A neutral Rh vacancy in RhNi in I41/amd (36-atom cell, Rh-rich) was studied in PBEsol, where its defect formation energy equals 2.0 eV.
Within PBEsol+D3(BJ), v_In^{×} in InAl3P3As in R3m (32-atom cell, from the pure elements) (remark: doubtful: it includes the strain energy of another functional's geometry) is found to have a defect formation energy of 4.2 eV.
Within PET-OMat-S (machine-learned potential), a neutral Hf-on-Zr antisite in Hf3ZrSb2As2 in P3m1 (32-atom cell, from the pure elements) is found to have a defect formation energy of 0.4 eV.
V_O^{×} (next to 1 In, 1 Mo and 1 Sb) in MoIn2SbO8 in Cmmm (24-atom cell, from the pure elements) was studied in LDA (remark: not the ground state; doubtful: it includes the strain energy of another functional's geometry), where its defect formation energy equals 3.3 eV.
Within r²SCAN, a neutral H interstitial in SrAcFeO4 in I4mm (35-atom cell, from the pure elements) is found to have a defect formation energy of 0.6 eV.
Within LDA, a neutral Te-on-Se antisite (site 2 of 3) in TaWSe3Te in Imm2 (24-atom cell, from the pure elements) (remark: doubtful: it includes the strain energy of another functional's geometry) is found to have a defect formation energy of 0.7 eV.
V_Rh^{×} in La2RhGe in Amm2 (24-atom cell, from the pure elements) was studied in HSE06 (remark: doubtful: it includes the strain energy of another functional's geometry), where its defect formation energy equals 1.6 eV.
V_Te^{×} (4-fold site) in RhAgTe4 in P2/m (24-atom cell, from the pure elements) was studied in MACE-MPA-0 (machine-learned potential), where its defect formation energy equals 1.7 eV.